Computed values

Within r²SCAN+rVV10, H2O adsorbed on a full inhibitor layer of butylphosphonic acid (bound by BuPO3H2 + OH* → PC4H10O3* + H2O; 0.7 per nm²) on SiOCH model surface of methylated a-SiO2 (2.8 Si-CH3/nm², 1.4 OH/nm²) (surface cell area 1.45 nm²) (remark: one patch of a glass that a learned potential made; the slab may have a lower form) is found to have a change in the cell's dipole moment on adsorption (positive if its positive end points outward) of -0.34 e Å, a zero-point correction to the adsorption energy of 0.10 eV and a harmonic entropy of adsorption (250 °C, 1 bar) of -140 J/(mol K). Within r²SCAN+rVV10, H2 adsorbed on a full inhibitor layer of acetylacetone (enol) (bound by Hacac + OH* → C5H7O2* + H2O; 3.6 per nm²) on amorphous Al2O3 film surface with an areal OH density of 7.2/nm² (surface cell area 1.11 nm²) (remark: one patch of a glass that a learned potential made; the slab has a lower form) is found to have a change in the cell's dipole moment on adsorption (positive if its positive end points outward) of 0.00 e Å, a zero-point correction to the adsorption energy of 0.08 eV and a harmonic entropy of adsorption (250 °C, 1 bar) of -88 J/(mol K). Aniline adsorbed on aminated m-HfO2(001) (3.8 μ-NH2 and 3.8 μ-OH per nm²) (surface cell area 1.06 nm²) was studied in r²SCAN+rVV10 (remark: the slab has a lower form), where its change in the cell's dipole moment on adsorption (positive if its positive end points outward) equals 0.20 e Å, its zero-point correction to the adsorption energy equals 0.07 eV and its harmonic entropy of adsorption (250 °C, 1 bar) equals -184 J/(mol K). Within r²SCAN+rVV10, (dimethylamino)trimethylsilane adsorbed on β-phase Si3N4(0001) covered by 6.0 OH and 6.0 NH per nm² (surface cell area 1.50 nm²) (remark: the slab has a lower form) is found to have a change in the cell's dipole moment on adsorption (positive if its positive end points outward) of 0.76 e Å, a zero-point correction to the adsorption energy of 0.01 eV and a harmonic entropy of adsorption (250 °C, 1 bar) of -184 J/(mol K). Ethanol adsorbed on bare Mo(110) (1.12 nm² cell) was studied in r²SCAN+rVV10, where its change in the cell's dipole moment on adsorption (positive if its positive end points outward) equals 0.57 e Å, its change in work function on adsorption equals -0.94 eV, its zero-point correction to the adsorption energy equals 0.03 eV and its harmonic entropy of adsorption (250 °C, 1 bar) equals -160 J/(mol K). Within r²SCAN+rVV10, H2O adsorbed on a full inhibitor layer of trimethoxy(propyl)silane (bound by Si(nPr)(OMe)3 + H* → SiC5H13O2* + CH4O; 1.6 per nm²) on amorphous Ta2O5 film surface with an areal OH density of 4.7/nm² (surface cell area 1.27 nm²) (remark: one patch of a glass that a learned potential made; the slab has a lower form) is found to have a change in the cell's dipole moment on adsorption (positive if its positive end points outward) of 0.09 e Å, a zero-point correction to the adsorption energy of 0.09 eV and a harmonic entropy of adsorption (250 °C, 1 bar) of -133 J/(mol K). Within r²SCAN+rVV10, acetylacetone (enol) adsorbed on bare W(110) (1.13 nm² cell) is found to have a change in the cell's dipole moment on adsorption (positive if its positive end points outward) of 0.67 e Å, a change in work function on adsorption of -1.08 eV, a zero-point correction to the adsorption energy of -0.06 eV and a harmonic entropy of adsorption (250 °C, 1 bar) of -240 J/(mol K). Within r²SCAN+rVV10, acetylacetone (enol) adsorbed on amorphous MoO3 slab with a surface OH density of 4.1 per nm², modeling the native oxide on molybdenum (surface cell area 1.46 nm²) (remark: a structure isn't fully relaxed; one patch of a glass that a learned potential made) is found to have a change in the cell's dipole moment on adsorption (positive if its positive end points outward) of 0.68 e Å, a zero-point correction to the adsorption energy of 0.08 eV and a harmonic entropy of adsorption (250 °C, 1 bar) of -197 J/(mol K). H2 adsorbed on a full inhibitor layer of acetylacetone (enol) (bound by Hacac → C5H7O2* + ½ H2; 2.5 per nm²) on pristine Ru(0001) (surface cell area 1.57 nm²) was studied in r²SCAN+rVV10 (remark: the adsorbed molecule has a nearly broken bond), where its change in the cell's dipole moment on adsorption (positive if its positive end points outward) equals 0.01 e Å, its change in work function on adsorption equals -0.02 eV, its zero-point correction to the adsorption energy equals 0.11 eV and its harmonic entropy of adsorption (250 °C, 1 bar) equals -116 J/(mol K). (cyclopentadienyl)indium adsorbed on clean (100) surface of TiN (surface cell area 1.16 nm²) was studied in r²SCAN+rVV10 (remark: its electronic state is in doubt), where its change in the cell's dipole moment on adsorption (positive if its positive end points outward) equals 0.37 e Å, its change in work function on adsorption equals -0.59 eV, its zero-point correction to the adsorption energy equals 0.01 eV and its harmonic entropy of adsorption (250 °C, 1 bar) equals -153 J/(mol K). Within r²SCAN+rVV10, Mo(CO)6 adsorbed on Si(100)-(2×1):H with one H per dimer atom (surface cell area 1.18 nm²) is found to have a change in the cell's dipole moment on adsorption (positive if its positive end points outward) of 0.01 e Å, a zero-point correction to the adsorption energy of 0.01 eV and a harmonic entropy of adsorption (250 °C, 1 bar) of -167 J/(mol K). Within r²SCAN+rVV10, tricarbonyl(cycloheptatriene)molybdenum adsorbed on amorphous TiO2 with 4.1 OH per nm² (1.46 nm² cell) (remark: one patch of a glass that a learned potential made) is found to have a change in the cell's dipole moment on adsorption (positive if its positive end points outward) of 0.42 e Å, a zero-point correction to the adsorption energy of 0.03 eV and a harmonic entropy of adsorption (250 °C, 1 bar) of -200 J/(mol K). Within r²SCAN+rVV10, 3-hexyne adsorbed on amorphous WO3 with an OH density of 4.1 nm⁻², as a model of native W oxide (surface cell area 1.46 nm²) (remark: one patch of a glass that a learned potential made) is found to have a change in the cell's dipole moment on adsorption (positive if its positive end points outward) of 0.38 e Å, a zero-point correction to the adsorption energy of 0.04 eV and a harmonic entropy of adsorption (250 °C, 1 bar) of -167 J/(mol K). Within r²SCAN+rVV10, H2O adsorbed on a full inhibitor layer of 2,2,6,6-tetramethyl-3,5-heptanedione (enol) (bound by Hthd → C11H19O2* + ½ H2; 1.3 per nm²) on pristine Cu(111) (surface cell area 1.48 nm²) (remark: includes a rearrangement of the surface) is found to have a change in the cell's dipole moment on adsorption (positive if its positive end points outward) of -0.15 e Å, a change in work function on adsorption of 0.19 eV, a zero-point correction to the adsorption energy of 0.11 eV and a harmonic entropy of adsorption (250 °C, 1 bar) of -149 J/(mol K). PH3 adsorbed on bare Ge(100), with buckled dimers (p(2×2)) (1.28 nm² cell) was studied in r²SCAN+rVV10, where its change in the cell's dipole moment on adsorption (positive if its positive end points outward) equals 0.45 e Å, its zero-point correction to the adsorption energy equals 0.08 eV and its harmonic entropy of adsorption (250 °C, 1 bar) equals -132 J/(mol K).